DFT results

rev-vdW-DF2 run on MoNF4* on the Mo/N-terminated β-Mo2N(001) surface finished: total net Bader charge summed over the adsorbate atoms = -1.66 e, Δφ on adsorption at 1.08 nm² per adsorbate = 1.38 eV, maximum harmonic vibrational wavenumber of the adsorbate = 878 cm⁻¹
HSE06 on r2SCAN geometries run on amorphous InGaZnO4, Zn atom (neighbours O at 1.88, 1.94 and 1.97 Å; nearest metal Zn at 2.95 Å; 2.09 Å from the defect) at an O vacancy (charge +1; the missing O was bonded to 1 In, 1 Ga and 1 Zn; nearest metals In at 1.9 Å, Zn at 2.1 Å, Ga at 2.3 Å, In at 3.0 Å and In at 3.4 Å) (remark: a learned potential made the glass; it may ionize in a larger cell; this form is never the stable one in HSE06) finished: s-orbital spin population in the atom's PAW sphere = 0.023 electrons, p-orbital spin population in the atom's PAW sphere = 0.025 electrons, net spin of d character in the atom's projector augmented-wave sphere = 0.009 electrons
PBEsol on r2SCAN+rVV10 geometries run on short-circuited Pt(001)/PbTiO3(001)/Pt(001) capacitor with a tetragonal P4mm film, 17 cation planes thick, ending in PbO, fcc Pt strained to fit the film, abrupt single-domain model, with Sr in place of all the outermost cations at its top interface, polarized away from the top interface (remark: not checked against measurements) finished: Φ_n(top interface) − Φ_n(stoichiometric top interface) = 0.23 eV
r2SCAN+rVV10 run on bare W(110), reaction [S]* + Si2Cl6 → Cl* + [S]Si(SiCl3)Cl2* at a full inhibitor layer of butanethiol (bound by BuSH → C4H9* + S* + ½ H2; 2.7 per nm²), 1.48 nm² cell (remark: an unconfirmed saddle) finished: reacting Si-S distance at the transition state = 4.27 Å, reacting Si-Cl distance at the transition state = 2.49 Å, reacting Cl-W distance at the transition state = 2.46 Å
PBEsol with a finer k-mesh on r2SCAN+rVV10 geometries run on ferroelectric o-phase (Pca21) Hf0.5Zr0.5O2 (111) layer between two grounded Ru (0001) contacts, 6 cation planes thick, ordered alloy, hcp Ru strained to fit the film, abrupt single-domain model, polarization counted from cubic fluorite, with 1 O added for each outermost cation at its top interface, at the bottom electrode (remark: the same calculation in r2SCAN+rVV10 missed its lab check; includes any change in the interface's bonding) finished: Φ_n(P away from electrode) − Φ_n(P toward electrode) = -0.16 eV
PBE0-D3(BJ)//ωB97X-D3(BJ) run on gas-phase dissociative electron attachment e⁻ + AlH(iPr) → AlH⁻ + iPr (remark: not checked against measurements) finished: thermochemical threshold E_th(0 K) = 1.25 eV
RPBE//r2SCAN+rVV10 run on bare Mo(110) surface, trimethylindium adsorbed, slab cell with a surface area of 1.12 nm² (remark: not checked against measurements) finished: adsorption energy of the intact molecule, negative when bound = 0.38 eV
transition-state theory on optB88-vdW//r2SCAN+rVV10 run on bare TiN(100), reaction Ru(chd)(CO)3 → C9H7O3Ru* + H* (by C-H scission, on the surface's metal atoms; Ru(chd)(CO)3 = tricarbonyl(1,3-cyclohexadiene)ruthenium) at a full inhibitor layer of butylphosphonic acid (bound by BuPO3H2 → PC4H10O3* + ½ H2; 5.6 per nm²), 1.78 nm² cell, gas at 10 Pa (remark: not checked against measurements; a surface atom is drawn up, over an unknown barrier; from a constrained structure, not a true saddle; its electronic state is in doubt; the final products' energy is unknown; with estimated vibrations) finished: log10 of the net rate per site in s⁻¹ at 150 °C, ignoring competing reactions = -110.6, log10 of the net rate per site in s⁻¹ at 250 °C, ignoring competing reactions = -89.8, log10 of the net rate per site in s⁻¹ at 350 °C, ignoring competing reactions = -75.7
r²SCAN run on O interstitial in an amorphous In-Zn mixed oxide (In:Zn = 1:1 by moles of metal), defect charge -1, two Zn–O bonds of 1.97 and 2.04 Å and one In–O bond of 2.14 Å (remark: a learned potential made the glass) finished: Bader charge of that O = -0.88 e
r2SCAN-D4//PBE0-D3(BJ) run on the gas-phase reaction AlCl2(NH2) → AlCl2 + NH2 (remark: not checked against measurements) finished: bond dissociation enthalpy (BDE) at 298 K = 424.3 kJ mol⁻¹
ωB97M-V//ωB97X-D3(BJ) run on gaseous RuCl2Br2, name: dibromodichlororuthenium finished: singlet–triplet splitting ΔE_ST (triplet minus singlet, no ZPE) = 0.26 eV, electronic energy of the S = 2 state with respect to the S = 0 state = 0.33 eV
PBEsol run on monoclinic HfO2 [P21/c], interstitial Ti, in the lowest form on its migration path (remark: a rival form or path lies close; not checked against measurements) finished: Ω_rel for q = +4 with E_F at the valence-band maximum = 10.0 Å3, V_rel (q = +4, E_F = CBM) = 16.0 Å3
r2SCAN+rVV10 run on clean Ge(111)-2×2 with adatoms, reaction B2H6(g) → BH3* + BH3(g) (dissociative adsorption; one BH3 stays on the Ge rest atom) at an adatom and the nearest rest atom (bare Ge and bare Ge), 1.66 nm² cell finished: d(B-Ge) of the new bond, product = 2.08 Å
a collision-limit estimate on ωB97M(2)//PBE0-D3(BJ) run on gas-phase reaction YCl3(PH3) → YCl3 + PH3 (remark: not checked against measurements) finished: upper-limit estimate of log10(k_∞ / s⁻¹) at T = 200 °C = 7.6, upper-limit estimate of log10(k_∞ / s⁻¹) at T = 300 °C = 9.2, upper-limit estimate of log10(k_∞ / s⁻¹) at T = 400 °C = 10.3
PBEsol run on charge-compensated Al/Si co-doped polar orthorhombic Hf0.5Zr0.5O2 (Pca2_1) with Al on 6.25% and Si on 3.12% of cation sites and vacancies on 1.56% of O sites, 0 GPa, Zr15Hf14Al2SiO63 quasirandom supercell, single configuration, single domain, 1-axis on the long axis, 3-axis on the polarization vector as defined from cubic fluorite (remark: not checked against measurements) finished: elastic modulus C11 = 294 GPa, elastic modulus C22 = 374 GPa, elastic modulus C33 = 385 GPa, elastic modulus C23 = 135 GPa, elastic modulus C13 = 96 GPa, elastic modulus C12 = 120 GPa
r2SCAN-D4//PBE0-D3(BJ) run on gas-phase reaction Zr(MeCp)(OH)3 → Zr(MeCp)(OH)2 + OH (remark: not checked against measurements) finished: bond dissociation enthalpy (BDE) at 298 K = 483.7 kJ mol⁻¹